Calculated properties

Calculations on Fe2Pd3Pt2 (space group Cmmm) with DFT-r2SCAN yield a principal component of the electric field gradient at the iron site of 1.98 ×10²¹ V/m² and an asymmetry parameter of the electric field gradient at Fe of 0.24. With r2SCAN+rVV10, we obtain for Cs2Au3Sb4 (space group Fmmm) a principal component of the electric field gradient at the cesium site of -5.93 ×10²¹ V/m², an asymmetry parameter of the electric field gradient at Cs of 0.75, a modulus of the cesium nuclear quadrupole coupling e²Qq/h of 0.492 MHz, a frequency of the uppermost Cs NQR line of 0.099 MHz, a principal component of the electric field gradient at the antimony site of 14.3 ×10²¹ V/m² and an asymmetry parameter of the electric field gradient at Sb of 0.33. With r2SCAN+U, we obtain for CsCe(CO3)2 (space group C2/c) a principal component of the electric field gradient at the cesium site of 2.87 ×10²¹ V/m², an asymmetry parameter of the electric field gradient at Cs of 0.99, a modulus of the cesium nuclear quadrupole coupling e²Qq/h of 0.238 MHz, a frequency of the uppermost Cs NQR line of 0.046 MHz, a principal component of the electric field gradient at the carbon site of 2.89 ×10²¹ V/m² and an asymmetry parameter of the electric field gradient at C of 0.19. With DFT-r2SCAN, we obtain for Sr3Al2Ge3 (space group Cmcm) a principal component of the electric field gradient at the aluminum site of 0.76 ×10²¹ V/m², an asymmetry parameter of the electric field gradient at Al of 0.83, a modulus of the aluminum nuclear quadrupole coupling e²Qq/h of 2.71 MHz and a frequency of the uppermost Al NQR line of 0.737 MHz. With DFT-r2SCAN, we obtain for TaFeNiRu (space group Pmmm) a principal component of the electric field gradient at the tantalum site of -2.30 ×10²¹ V/m², an asymmetry parameter of the electric field gradient at Ta of 0.57, a modulus of the tantalum nuclear quadrupole coupling e²Qq/h of 177 MHz, a frequency of the uppermost Ta NQR line of 36.6 MHz, a principal component of the electric field gradient at the iron site of -5.52 ×10²¹ V/m² and an asymmetry parameter of the electric field gradient at Fe of 0.98. With r2SCAN+rVV10, we obtain for Fr2YInCl6 (space group Fm-3m) a principal component of the electric field gradient at the francium site of 0.00 ×10²¹ V/m², a principal component of the electric field gradient at the yttrium site of 0.00 ×10²¹ V/m², a principal component of the electric field gradient at the indium site of 0.00 ×10²¹ V/m², a principal component of the electric field gradient at the chlorine site of 3.68 ×10²¹ V/m², an asymmetry parameter of the electric field gradient at Cl of 0.00 and a modulus of the chlorine nuclear quadrupole coupling e²Qq/h of 7.28 MHz. With r2SCAN+U, we obtain for Rb3CoF6 (space group P-1) a principal component of the electric field gradient at the cobalt site of 23.2 ×10²¹ V/m², an asymmetry parameter of the electric field gradient at Co of 0.12, a modulus of the cobalt nuclear quadrupole coupling e²Qq/h of 235 MHz and a frequency of the uppermost Co NQR line of 50.3 MHz. Calculations on Ca2PaPuO8 (space group Cmmm) with DFT-r2SCAN yield a principal component of the electric field gradient at the calcium site of 0.85 ×10²¹ V/m², an asymmetry parameter of the electric field gradient at Ca of 0.83, a modulus of the calcium nuclear quadrupole coupling e²Qq/h of 0.838 MHz and a frequency of the uppermost Ca NQR line of 0.166 MHz. With DFT-r2SCAN, we obtain for Pt4Cu (space group R-3m) a principal component of the electric field gradient at the copper site of -2.41 ×10²¹ V/m², an asymmetry parameter of the electric field gradient at Cu of 0.00, a modulus of the copper nuclear quadrupole coupling e²Qq/h of 12.8 MHz and a frequency of the uppermost Cu NQR line of 6.42 MHz. Calculations on RbReH2Cl8 (space group P-1) with r2SCAN+rVV10 yield a principal component of the electric field gradient at the rubidium site of 4.22 ×10²¹ V/m², an asymmetry parameter of the electric field gradient at Rb of 0.85, a modulus of the rubidium nuclear quadrupole coupling e²Qq/h of 13.6 MHz, a frequency of the uppermost Rb NQR line of 7.59 MHz, a principal component of the electric field gradient at the rhenium site of -17.6 ×10²¹ V/m² and an asymmetry parameter of the electric field gradient at Re of 0.07. Calculations on MgSnTeO6 (space group P-31c) with DFT-r2SCAN yield a principal component of the electric field gradient at the magnesium site of 0.56 ×10²¹ V/m², an asymmetry parameter of the electric field gradient at Mg of 0.00, a modulus of the magnesium nuclear quadrupole coupling e²Qq/h of 2.71 MHz, a frequency of the uppermost Mg NQR line of 0.813 MHz, a principal component of the electric field gradient at the tin site of -0.152 ×10²¹ V/m² and an asymmetry parameter of the electric field gradient at Sn of 0.00. Calculations on YZn2Si2 (space group I4/mmm) with DFT-r2SCAN yield a principal component of the electric field gradient at the yttrium site of 3.88 ×10²¹ V/m², an asymmetry parameter of the electric field gradient at Y of 0.00, a principal component of the electric field gradient at the zinc site of -1.86 ×10²¹ V/m², an asymmetry parameter of the electric field gradient at Zn of 0.00, a modulus of the zinc nuclear quadrupole coupling e²Qq/h of 5.48 MHz and a frequency of the uppermost Zn NQR line of 1.64 MHz. Calculations on Ca(N3)2·2H2O (space group P21/c) with r2SCAN+rVV10 yield a principal component of the electric field gradient at the calcium site of 1.62 ×10²¹ V/m², an asymmetry parameter of the electric field gradient at Ca of 0.17, a modulus of the calcium nuclear quadrupole coupling e²Qq/h of 1.60 MHz and a frequency of the uppermost Ca NQR line of 0.342 MHz. With r2SCAN+U, we obtain for Cu6FeO8 (space group Fm-3m) a principal component of the electric field gradient at the oxygen site of -8.33 ×10²¹ V/m², an asymmetry parameter of the electric field gradient at O of 0.72, a modulus of the oxygen nuclear quadrupole coupling e²Qq/h of 5.15 MHz and a frequency of the uppermost O NQR line of 1.43 MHz. Calculations on C15H12N2OS (space group P-1) with r2SCAN+rVV10 yield a principal component of the electric field gradient at the oxygen site of -15.2 ×10²¹ V/m², an asymmetry parameter of the electric field gradient at O of 0.13, a modulus of the oxygen nuclear quadrupole coupling e²Qq/h of 9.40 MHz, a frequency of the uppermost O NQR line of 2.81 MHz, a principal component of the electric field gradient at the sulfur site of 21.1 ×10²¹ V/m² and an asymmetry parameter of the electric field gradient at S of 0.74. With DFT-r2SCAN, we obtain for V3NiRu4 (space group I4/mmm) a principal component of the electric field gradient at the nickel site of -1.71 ×10²¹ V/m², an asymmetry parameter of the electric field gradient at Ni of 0.00, a modulus of the nickel nuclear quadrupole coupling e²Qq/h of 6.69 MHz, a frequency of the uppermost Ni NQR line of 3.35 MHz, a principal component of the electric field gradient at the ruthenium site of 2.84 ×10²¹ V/m² and an asymmetry parameter of the electric field gradient at Ru of 0.41.